- zinc-blende ZnTe, zinc-site titanium (TiZn), 1/16 substitution: r²SCAN calculated largest E$_g$ near the Fermi energy 0.992 eV, calculated occupied-unoccupied gap 0.992 eV; vs lab value: undoped ZnTe (zinc blende, F-43m): band gap = 2.25 eV
- Ca2LaBiO6 (R-3), (11-20) surface, 9.0 Å film: HSE EA 3.3 eV
- PdCu4Sb (F-43m), neutral Sb-on-Pd antisite, 24-atom cell: r²SCAN+SOC DOS within ~0.4 eV of E$_F$ 0.293 states/eV per atom
- CsAgF3 (C2/m), Cu substituting for Ag, 1 in 6: GGA-PBEsol a-axis length 8.947 Å, cell length b 8.800 Å, c lattice constant 4.302 Å, average nearest-neighbor distance at the 6-coordinate dopant site 2.030 Å, volumetric strain based on volume per atom -1.949 %